DFT results

Formula & Symmetry & Method & Formation energy per atom [eV/atom] \\
\hline
Sn$_{2}$SSe & #166 & r2SCAN+rVV10 & -0.5 \\
CaCd$_{2}$S$_{3}$ & #65 & GGA-PBEsol & -0.8 \\
BaSrCaMgSn$_{2}$O$_{8}$ & #156 & MACE-MPA-0 (machine-learned potential) & -2.3 \\
MoS & #194 & optB88-vdW & -0.2 \\